First-principles data

θ-Al2O3 (C2/m, no. 12), nitrogen–nitrogen defect pair (N_O–N_O), charge -1, spin 1/2, on the O site with 3 Al at a mean 1.79 Å and the O site with 3 Al at a mean 1.79 Å, about C2h symmetry, nucleus: O with 3 Al at 1.75 to 1.87 Å, 3.04 Å from the atom with the most spin, mean of 2 alike | HSE06 (remark: this charge is never the stable one) | isotropic hyperfine interaction with the oxygen-17 nucleus -2.53 MHz | anisotropic part b of the ¹⁷O hyperfine interaction (A∥ = a_iso + 2b) -1.58 MHz | CQ(¹⁷O) 3.99 MHz | electric field gradient asymmetry parameter 0.30 | integrated spin magnetization in the atom's Voronoi volume 0.010 electrons | net p-electron spin within the atom's projector augmented-wave sphere 0.007 electrons
ferroelectric orthorhombic HfO2, strontium–vacancy defect pair (Sr_Hf–V_O), charge +1, spin 1/2, on the O site with 3 Hf at a mean 2.10 Å, about C1 symmetry, nucleus: O with 3 Hf at 2.10 to 2.19 Å and 1 O at 2.19 Å, 2.19 Å from the atom with the most spin | PBEsol on HSE06 geometries (remark: this charge is never the stable one; the electron may be partly the host's own) | isotropic hyperfine interaction with the oxygen-17 nucleus -38.8 MHz | anisotropic part b of the ¹⁷O hyperfine interaction (A∥ = a_iso + 2b) -64.5 MHz | CQ(¹⁷O) -5.90 MHz | integrated spin magnetization in the atom's Voronoi volume 0.415 electrons